Calculated properties

DFT-r2SCAN predicts that tetragonal FeIr2Rh5 (space group I4/mmm) has a volume of 13.7 A^3/atom.